1. CaNbNO₂ [#99]: LDA lowest optical phonon frequency at Γ (imaginary shown as negative) 130.2 cm⁻¹
2. L12 TaRh₃, uniaxially strained by +2.4% along [001]: HSE06 lowest optical phonon frequency at Γ (imaginary shown as negative) 113.7 cm⁻¹
3. WMo₃SSe₇ [#156], at 6 GPa: r²SCAN+D3(BJ) lowest optical phonon frequency at Γ (imaginary shown as negative) 27.57 cm⁻¹
4. SbI₃Br₂Cl₆ [#2], at 3 GPa: rVV10 lowest optical phonon frequency at Γ (imaginary shown as negative) 51.09 cm⁻¹
5. CdZn₃GeO₆ [#160], lattice fixed to that of CdZn₃SnO₆: r2SCAN lowest optical phonon frequency at Γ (imaginary shown as negative) 45.16 cm⁻¹
6. Cr3Co [Pmmm]: MEAM (force field) lowest optical phonon frequency at Γ (imaginary shown as negative) 86.15 cm⁻¹
7. InVSe₂ (indium vanadium selenide) [#187], [0001]–[11̄00] shear strain: +1.5%: r2SCAN lowest optical phonon frequency at Γ (imaginary shown as negative) 22.74 cm⁻¹
8. bcc SF₆, at 8 GPa: r²SCAN+D3(BJ) lowest optical phonon frequency at Γ (imaginary shown as negative) -102.8 cm⁻¹
9. IrCo₃GeSi₃ [#146]: PET-OMat-S (machine-learned potential) lowest optical phonon frequency at Γ (imaginary shown as negative) 106.5 cm⁻¹
10. Ga4CN2O [I-42m]: PBEsol lowest optical phonon frequency at Γ (imaginary shown as negative) 164.2 cm⁻¹, average ε∞ 6.372, isotropically averaged refractive index n(λ → ∞) 2.524, birefringence Δn (ne − no) -0.004
11. CO [#198]: vdW-DF-C09 lowest optical phonon frequency at Γ (imaginary shown as negative) 47.25 cm⁻¹
12. In₂AlBSb₄ [#38]: PBEsol lowest optical phonon frequency at Γ (imaginary shown as negative) 32.47 cm⁻¹